Calculated properties

Compound; System; Theory; Remark; Result
clean TiN (100) facet; "reaction C4H10O3P* + H2O → BuPO3H2 + OH* at a full inhibitor layer of butylphosphonic acid (bound by BuPO3H2 → PC4H10O3* + ½ H2; 5.6 per nm²), lateral cell area: 1.78 nm²"; r2SCAN+rVV10; -; "H–O separation at the saddle point for the bond that forms 1.08 Å; O–H separation at the saddle point for the bond that breaks 1.30 Å; shorter of the two scissile oxygen–titanium bond distances at the transition state 2.09 Å; longer of the two scissile O–Ti bond lengths in the TS geometry 3.60 Å; minimum possible magnitude of the transition state's imaginary frequency 405 cm^-1; ZPE(TS) − ZPE(separated reactants) 0.05 eV"
hydroxylated m-ZrO2(-111) with 4.5 × 10¹⁴ bridging OH/cm²; reaction O-H* + MoO2(acac)2 → O-MoO(OH)(acac)2* (MoO2(acac)2 = bis(acetylacetonato)dioxomolybdenum), lateral cell area: 1.33 nm²; r2SCAN+rVV10; crowded by its periodic images; "H–O separation at the saddle point for the bond that forms 1.22 Å; Mo–O separation at the saddle point for the bond that forms 1.97 Å; O–H separation at the saddle point for the bond that breaks 1.19 Å; minimum possible magnitude of the transition state's imaginary frequency 1283 cm^-1"